First-principles data

When CF3C2H4SH adsorbed on methylated amorphous SiO2 as a model for SiOCH, with 2.8 Si–CH3 nm⁻² and 1.4 OH nm⁻² (1.45 nm² of surface per supercell) is calculated with HSE06-D3(BJ)//r²SCAN+rVV10 (remark: not checked against measurements; one patch of a glass that a learned potential made; the slab may have a lower form), the E_ads of the molecule (negative = bound) is -0.74 eV.
We ran HSE06-D3(BJ)//r²SCAN+rVV10 on tricarbonyl(cycloheptatriene)molybdenum adsorbed on a full inhibitor layer of acetylacetone (enol) (bound by Hacac + NH2* → C5H7O2* + NH3; 3.4 per nm²), less one molecule per cell, on amorphous Si3N4 with 4.3 NH2 and 4.3 NH per nm² (1.16 nm² cell) (remark: not checked against measurements; one patch of a glass that a learned potential made; the slab has a lower form) and found that its E_ads of the molecule (negative = bound) is -0.71 eV.
We ran rev-vdW-DF2//r²SCAN+rVV10 on bis(ethylcyclopentadienyl)ruthenium adsorbed on a full inhibitor layer of isopropanol (bound by iPrOH → C3H7O* + ½ H2; 3.8 per nm²), less one molecule per cell, on clean (0001) surface of ruthenium (1.57 nm² of surface per supercell) (remark: not checked against measurements) and found that its E_ads of the molecule (negative = bound) is -0.49 eV.